First-principles data

## a single Au adatom on Pt(111)
PBEsol results
remark: the same calculation in r2SCAN+rVV10 missed its lab check on metal adatoms
adsorption energy from the free atom (negative if bound): -3.222 eV

## Si(110):H (1 H per top Si), etch step (*Si)(*SiH)2SiF + HF(g) + NH3(g) → (*Si)(*SiH)SiF2 + *SiH2 + NH3(g) (HF breaking the Si-Si chain bond, with NH3 as the proton's relay), 1.25 nm² slab model
transition-state theory on RPBE//r²SCAN+rVV10 results
remark: r2SCAN+rVV10 missed its lab check on barriers
log10 of the rate constant of crossing the barrier in s⁻¹ (from the adsorbed state, 25 °C): -17.1
log10 of the rate constant of crossing the barrier in s⁻¹ (from the adsorbed state, 250 °C): -4.7
log10 of the rate constant of crossing the barrier in s⁻¹ (from the adsorbed state, 600 °C): 1.9

## 4H-SiC (P63mc), interstitial Co, net spin 1 μB at charge 0 and 0 μB at charge -1
r²SCAN + one-dimensional multiphonon theory with HSE06 coupling results
remark: one charge is never the lowest (negative U); from an extrapolated curve; other routes probably dominate; depends on where the coupling is taken; such values missed their lab check badly, and real capture can be far faster
direct multiphonon capture cross-section at 300 K (hole capture at charge -1): 2.5e-20 cm²

## cubic BN (F-43m), under [110] uniaxial tensile stress
r2SCAN results
distance between the B-N neighbours that the load stretches most (at 0% tensile strain): 1.563 Å
distance between the B-N neighbours that the load stretches most (at 1% tensile strain): 1.572 Å
distance between the B-N neighbours that the load stretches most (at 2.5% tensile strain): 1.587 Å
distance between the B-N neighbours that the load stretches most (at 5% tensile strain): 1.612 Å
distance between the B-N neighbours that the load stretches most (at 7.5% tensile strain): 1.638 Å
distance between the B-N neighbours that the load stretches most (at 10% tensile strain): 1.666 Å

## tantalum adatom on the silicon/tantalum-terminated (11-20) face of C40-type TaSi$_2$, most stable bulk-truncated termination
RPBE + transition-state theory with r²SCAN vibrations results
remark: the same calculation in r2SCAN missed its lab check on pure metals' adatoms; a lower path may exist; this ideal face wouldn't be stable in equilibrium
log10 of the defect's own diffusion coefficient in cm²/s at 300 °C (across [001]): -26.5
log10 of the surface mass-transport diffusivity δD in cm³/s at 100 °C (across [001], stoichiometric crystal): -60.2
log10 of the surface mass-transport diffusivity δD in cm³/s at 300 °C (across [001], stoichiometric crystal): -42.3
log10 of the surface mass-transport diffusivity δD in cm³/s at 400 °C (across [001], stoichiometric crystal): -37.3

## *Mo(NH$_3$)Cl$_5$ → *MoCl$_5$ + *NH$_3$ on β-Mo$_2$N(001) (Mo/N-terminated)
rev-vdW-DF2 results
remark: this method missed its lab check; only an estimate, as no saddle converged
activation barrier from the adsorbed reactant: 0.45 eV

## monoclinic HfO$_2$ (P2$_1$/c), Si-F pair (SiHf–FO), charge -1, on the O site with 4 Hf at 2.14 to 2.25 Å, atom: Si with 3 O at 1.75 to 1.81 Å, part of the defect
r²SCAN ΔSCF results
remark: such values missed their lab check; the frozen core may make Si's shifts 10 to 20% too large
core-level Si 2p binding-energy shift (relative to Si on Hf's site at charge 0): -3.19 eV
initial-state part of the Si 2p shift (relative to Si on Hf's site at charge 0): -2.97 eV
final-state (screening) part of the Si 2p shift (relative to Si on Hf's site at charge 0): -0.22 eV

## Al(N(CH$_3$)$_2$)3(ads) on Al$_3$Sc(111) terminated by a mixed Al/Sc layer
rev-vdW-DF2 results
zero-point energy change on adsorption: 0.01 eV
net Bader charge on the adsorbate: -0.54 e
work function change on adsorption (one adsorbate per 2.03 nm²): -0.43 eV
highest harmonic wavenumber of the adsorbate: 3029 cm-1

## reaction MoH2Cp2(g) + 5 N2H4(g) → Mo(s) + 10 HCN(g) + 11 H2(g)
ωB97M(2) with measured sublimation enthalpies results
remark: the same calculation in ωB97M-V missed its lab check
reaction enthalpy at 298 K: 6.55 eV

## amorphous InGaO_x (In/Ga = 1/5), O atom (bonded to 2 In and 1 Ga at 1.79 to 2.13 Å), defect-free, melt-quenched sample 2
r2SCAN results
remark: such values missed their lab check; a learned potential made the glass
quadrupole coupling C_Q of ¹⁷O: 4.91 MHz
field-gradient asymmetry η: 0.57

## monoclinic (P21/c) HfO2 with Zr on 75% of the cation sites, stress-free, one quasi-random Zr24Hf8O64 cell
HSE06 on r²SCAN+rVV10 geometries results
remark: not checked against measurements
energy relative to the polar Pca21 phase: -63.9 meV per formula unit

## adsorbed Ta(NH$_2$)Br species on the N-terminated (10-11) facet of ε-phase TaN
r²SCAN+rVV10//rev-vdW-DF2 results
remark: the same calculation in rev-vdW-DF2 missed its lab check
formation energy (against Ta(s), HBr(g), NH3(g) and H2(g)): -3.54 eV

## decomposition SiClI* → SiCl* + I* over Ni-terminated δ-Ni$_2$Si(100), indexed with b < a < c
harmonic transition-state theory on rev-vdW-DF2 results
remark: this method missed its lab check on barriers; an adsorbate has partly split; the saddle has no imaginary mode on a rigid slab
log10 of the forward rate constant in s⁻¹ (200 °C): 8.1
log10 of the forward rate constant in s⁻¹ (300 °C): 8.9
log10 of the forward rate constant in s⁻¹ (400 °C): 9.5

## Ta$_{60}$Si$_{15}$N$_{25}$ in the amorphous state, melt-quench model
PBEsol results
remark: a learned potential made the glass
typical distance from Si to the nearest Si: 2.89 Å
typical distance from Si to the nearest N: 3.14 Å
typical distance from Si to the nearest Ta: 2.56 Å
typical distance from N to the nearest N: 2.79 Å
typical distance from N to the nearest Ta: 2.06 Å
typical distance from Ta to the nearest Ta: 2.81 Å

## gaseous RuMeF2, name: difluoro(methyl)ruthenium
ωB97M-V//ωB97X-D3(BJ) results
remark: not checked against measurements; a ground state's spin is unsure
adiabatic ionization energy: 9.76 eV

## dried amorphous SiO2, with strained, exposed Si and 1.4 free OH per nm², C atom (bonded to 3 H and C; one of 2 alike) of intact adsorbed AlMe2(OiPr), coverage 0.69 per nm²
r²SCAN on r²SCAN+rVV10 geometries results
remark: one small patch, and a learned potential made the glass; the surface is metastable, as it has a lower form; at best metastable, as a reacted form is lower
Bader charge of C (ground state): 0.00 e
Bader charge of C (with the core hole, counting its charge): -1.14 e
adsorbate's gain of Bader electrons with the core hole (which overstates the charge transfer): 0.08
range of the initial-state C 1s shifts over the like atoms (highest less lowest): 0.05 eV

## the gas-phase dissociative electron attachment e⁻ + ScCl3(AsH3) → ScCl2(AsH3) + Cl⁻
ωB97M-V//ωB97X-D3(BJ) results
remark: not checked against measurements; unsure, as CCSD(T) disagrees
thermochemical threshold energy at 0 K: 1.58 eV

## m-ZrO$_2$ (P21/c) with Ce on 12.5% of cation sites, layered dopant ordering in contiguous cation planes normal to the polar-phase c axis, fully relaxed Zr$_{28}$Ce$_4$O$_{64}$ supercell
LDA results
shortest edge of the pseudocubic cell: 5.134 Å
middle edge of the pseudocubic cell: 5.229 Å
longest edge of the pseudocubic cell: 5.278 Å

## gas-phase oxidative addition of CH$_4$ to Ru(CO)$_3$ to form RuH(CH$_3$)(CO)$_3$
r²SCAN-D4//ωB97X-D3(BJ) results
remark: the same calculation in ωB97M-V missed its lab check on activation energies; part of the path wasn't followed, so the barrier may be higher
transition-state enthalpy at 298 K (relative to the separated reactants, singlet path): -11.1 kJ/mol

## aqueous-phase redox equilibrium [SbCl$_2$(OH)$_4$]⁻ + 2 e⁻ + 2 H⁺ ⇌ [SbCl$_2$(OH)$_2$]⁻ + 2 H$_2$O
r²SCAN-D4/SMD//B3LYP-D4 with no outer waters results
remark: the same calculation in ωB97M-V/SMD missed its lab check; the method's mean absolute error on like measurements is 0.26 V
standard reduction potential vs SHE: 0.64 V

## vacant O site near the interface of (001)-oriented monoclinic HfO$_2$ on amorphous SiO$_2$, at a depth of 2.0 Å in amorphous SiO$_2$ from interface 1, 2-fold coordinated by Si
r2SCAN results
remark: one site in one model; a metastable level in HSE06; the same calculation in HSE06 missed its lab check
transition level above valence band of monoclinic HfO2 (+2/+1): 3.43 eV

## gas-phase DI channel e⁻ + ZrF$_4$(C$_2$H$_4$) → 2e⁻ + ZrF$_3$(C$_2$H$_4$)⁺ + F
r²SCAN-D4//ωB97X-D3(BJ) results
remark: not checked against measurements
thermochemical threshold energy at 0 K: 13.07 eV

## aqueous cleavage of the Hf-N bond of Hf(NH2)3-NHHf(NH2)3 (a cluster model of a nitrogen-rich nitride of Hf) by HCl, explicit solvation by 3 extra waters, 1 molar etchant in preassociated form, bond from metal to entering group formed first
ωB97M-V/SMD//B3LYP-D4 results
remark: this method missed its lab check; the change with temperature is unreliable; rough, as its top isn't a saddle; the metal has fewer neighbors than in many solids, so may react far more easily than its film; the metal may hold too few waters; ωB97M-V's barriers on metals are below measured ones; forms with a further bridge, which can be much lower, were left out
Gibbs energy barrier at 80 °C (largest rise from the reactants or any minimum reached first): 58.7 kJ/mol
log10 of the Eyring rate per bond in s⁻¹ (80 °C, 1 mol/L of preassociated etchant): 4.2

## reactant complex of the gas-phase oxidative addition Ir(acac)(CO) + CH3CH2I → Ir(C2H5)(acac)I(CO), singlet; acac: acetylacetonate
PBE0-D3(BJ)//ωB97X-D3(BJ) results
remark: not checked against measurements
enthalpy at 298 K relative to the separated reactants: -153.2 kJ/mol

## ferroelectric LiNbO$_3$ (R3c), Ti substitutional on Li (TiLi)
DD-RSH-CAM results
distance from the Ti atom to its nearest neighbour, O (charge 0): 1.92 Å
displacement of the Ti atom from the lattice site (charge 0): 0.15 Å

## monoclinic Hf$_{0.5}$Zr$_{0.5}$O$_2$ (P21/c) alloyed with Ce at 6.25% of the metal sites, fully relaxed, single Hf$_{15}$Zr$_{15}$Ce$_2$O$_{64}$ SQS
r2SCAN results
remark: not checked against measurements
mean optical permittivity: 4.82

## hydroxylated wurtzite ZnO(0001) surface with 5.6 OH per nm² in bridge sites, N atom (in C6H18N3Zr; bonded to 2 C and Zr, and to Zn of the surface; one of 2 alike) of the adsorbed product of the step O-H* + Zr(NMe2)4 → O-Zr(NMe2)3* + HNMe2, coverage = 0.92/nm2
r²SCAN on r²SCAN+rVV10 geometries results
remark: the slab has an unscreened polarization field; the product may have lower forms
Bader charge of N (ground state): -1.21 e
Bader charge of N (with the core hole, counting its charge): -1.19 e
adsorbate's gain of Bader electrons with the core hole (which overstates the charge transfer): 0.24
range of the initial-state N 1s shifts over the like atoms (highest less lowest): 0.30 eV

## H$_2$S on Si$_{0.5}$Ge$_{0.5}$(100) with mixed Si–Ge dimers, OH on the Si end and H on the Ge end, on alternate sides of the row, not dissociated, surface concentration 0.82E14 cm-2
ωB97M-V//r²SCAN+rVV10 results
remark: not checked against measurements; one random arrangement of the alloy
adsorption energy (negative if bound): -0.40 eV

## amorphous In2O3, O atom (bonded to 3 In; 2.42 Å from the defect) at interstitial H (charge -1; as H on metal; nearest metals In at 1.9 Å, In at 1.9 Å, In at 2.6 Å, In at 2.6 Å and In at 3.8 Å)
LAK on r²SCAN geometries results
remark: such values missed their lab check; a learned potential made the glass; usually not the lowest form at this charge
quadrupole coupling C_Q of ¹⁷O: 3.98 MHz

## monoclinic ZrO2 (P21/c), Be on Zr's site, charge -2, atom: O with 1 Be at 1.53 Å and 2 Zr at 2.07 to 2.13 Å, 1.5 Å from the defect
r²SCAN ΔSCF results
remark: such values missed their lab check
core-level O 1s binding-energy shift (relative to the same site in the perfect crystal): -0.17 eV
core-level O 1s binding-energy shift (relative to the mean over O's sites in the perfect crystal): -0.39 eV
initial-state part of the O 1s shift (relative to the same site in the perfect crystal): -0.53 eV
final-state (screening) part of the O 1s shift (relative to the same site in the perfect crystal): 0.36 eV

## β-Si3N4(0001) with 6.0 NH2 and 6.0 NH per nm², etch step (*N)2SnF2 + HCl(g) → (*N)SnClF2 + *NH (HCl breaking the Sn-N back bond; once the site has reacted with 1 HF; Sn in place of the reacting Si atom; the site also has a dative bond to *NH2), 1.50 nm² cell
transition-state theory on HSE06-D3(BJ)//r²SCAN+rVV10 results
remark: r2SCAN+rVV10 missed its lab check on barriers; a higher saddle may lie on the way
log10 of the rate of crossing the barrier in s⁻¹ (from the gas at 1 Torr, per free site, 250 °C): -17.0
log10 of the rate of crossing the barrier in s⁻¹ (from the gas at 1 Torr, per free site, 600 °C): -9.4

## perovskite SrTiO3 with 2 Y for Sr and 2 Al for Ti in 8 formula units, one quasi-random cell, stress-free
LDA results
remark: not checked against measurements
energy relative to 0.75 perovskite SrTiO3 + 0.25 perovskite YAlO3: 142.1 meV per formula unit